DFT results

compound; system; functional; remark; result
InGaZnO4 in the amorphous phase; "Zn atom (neighbours O at 1.90, 1.99 and 1.99 Å; nearest metal Zn at 2.65 Å; 1.78 Å from the defect) at an O vacancy (charge +1; the missing O was bonded to 1 Ga and 3 Zn; nearest metals Zn at 1.8 Å, Zn at 1.9 Å, Zn at 2.6 Å, Ga at 3.0 Å and In at 3.4 Å)"; LAK on r2SCAN geometries; "a learned potential made the glass; this form is never the stable one in HSE06"; "s-orbital spin population in the atom's PAW sphere 0.051 electrons; p component of the local spin magnetization in the PAW sphere 0.051 electrons; spin-up minus spin-down d occupation in the atom's PAW sphere 0.008 electrons"
gallium zinc oxide (amorphous, 1 Ga per 5 Zn); "O atom (neighbours Zn at 1.87 Å (which has 4 O), Zn at 1.93 Å (4 O), Zn at 1.97 Å (4 O); 3.6 Å from the defect) at interstitial H (charge 0; as H on metal; nearest metals Zn at 1.7 Å, Zn at 1.7 Å, Ga at 2.9 Å, Zn at 3.0 Å and Zn at 3.1 Å)"; HSE06 on r2SCAN geometries; "a learned potential made the glass; the structure isn't a minimum in HSE06; this form is never the stable one in HSE06"; "s-orbital spin population in the atom's PAW sphere 0.002 electrons; p component of the local spin magnetization in the PAW sphere 0.070 electrons"
amorphous Ga-Zn oxide (Ga:Zn = 1:1); "Ga atom (neighbours O at 1.86, 1.92 and 1.93 Å; nearest metal Zn at 2.87 Å; 1.84 Å from the defect) with the most spin in its sphere at an O vacancy holding one H (charge 0; as H on metal; the missing O was bonded to 2 Ga and 2 Zn; nearest metals Ga at 1.8 Å, Ga at 1.8 Å, Zn at 2.3 Å, Zn at 2.3 Å and Zn at 3.5 Å)"; DFT-r2SCAN; "a learned potential made the glass; this form is never the stable one in HSE06"; "s-orbital spin population in the atom's PAW sphere 0.149 electrons; p component of the local spin magnetization in the PAW sphere 0.099 electrons; spin-up minus spin-down d occupation in the atom's PAW sphere 0.008 electrons"
amorphous In-Ga oxide (In:Ga = 1:2); "O atom (neighbours Ga at 1.87 Å (which has 4 O), Ga at 1.88 Å (3 O), Ga at 2.05 Å (5 O); 3.03 Å from the defect) at an O vacancy (charge +1; the missing O was bonded to 2 Ga; nearest metals Ga at 1.7 Å, Ga at 1.9 Å, Ga at 2.6 Å, In at 3.3 Å and In at 3.6 Å)"; DFT-r2SCAN; "a learned potential made the glass; this form is never the stable one in HSE06"; "s-orbital spin population in the atom's PAW sphere 0.004 electrons; p component of the local spin magnetization in the PAW sphere 0.077 electrons"
gallium zinc oxide (amorphous, 5 Ga per 1 Zn); "Ga atom (neighbours O at 1.83, 1.87 and 1.89 Å; nearest metal Ga at 2.63 Å; 1.85 Å from the defect) with the most spin in its sphere at an O vacancy holding one H (charge 0; as H on metal; the missing O was bonded to 3 Ga; nearest metals Ga at 1.7 Å, Ga at 1.9 Å, Ga at 2.1 Å, Ga at 3.4 Å and Ga at 3.5 Å)"; HSE06 on r2SCAN geometries; "a learned potential made the glass; it may ionize in a larger cell; this form is never the stable one in HSE06"; "s-orbital spin population in the atom's PAW sphere 0.083 electrons; p component of the local spin magnetization in the PAW sphere 0.070 electrons; spin-up minus spin-down d occupation in the atom's PAW sphere 0.012 electrons"
Ga2O3 in the amorphous phase; "O atom (neighbours Ga at 1.84 Å (which has 3 O), Ga at 1.94 Å (5 O), Ga at 1.99 Å (6 O); 2.9 Å from the defect) at an O vacancy (charge +1; the missing O was bonded to 3 Ga; nearest metals Ga at 1.6 Å, Ga at 1.9 Å, Ga at 2.3 Å, Ga at 3.0 Å and Ga at 3.7 Å)"; DFT-r2SCAN; "a learned potential made the glass; this form is never the stable one in HSE06"; "s-orbital spin population in the atom's PAW sphere 0.005 electrons; p component of the local spin magnetization in the PAW sphere 0.051 electrons"
a-InGaZnO (In:Ga:Zn = 2:1:3); "O atom (neighbours Ga at 1.97 Å (which has 4 O), Zn at 1.98 Å (3 O), Zn at 1.98 Å (4 O), Zn at 2.06 Å (4 O); 2.48 Å from the defect) at an O vacancy (charge +1; the missing O was bonded to 2 In, 1 Ga and 1 Zn; nearest metals In at 1.9 Å, Zn at 2.2 Å, Ga at 2.3 Å, In at 2.8 Å and Zn at 3.7 Å)"; HSE06 on r2SCAN geometries; "a learned potential made the glass; this form is never the stable one in HSE06"; "s-orbital spin population in the atom's PAW sphere 0.005 electrons; p component of the local spin magnetization in the PAW sphere 0.041 electrons"
indium zinc oxide (amorphous, 1 In per 2 Zn); "Zn atom (neighbours O at 2.00, 2.02, 2.03 and 2.07 Å; H at 1.69 Å; nearest metal In at 3.03 Å; 1.69 Å from the defect) at interstitial H (charge 0; as H on metal; nearest metals Zn at 1.7 Å, Zn at 1.8 Å, Zn at 2.9 Å, In at 3.1 Å and Zn at 3.2 Å)"; HSE06 on r2SCAN geometries; "a learned potential made the glass; this form is never the stable one in HSE06"; "s-orbital spin population in the atom's PAW sphere -0.013 electrons; p component of the local spin magnetization in the PAW sphere 0.011 electrons; spin-up minus spin-down d occupation in the atom's PAW sphere 0.078 electrons"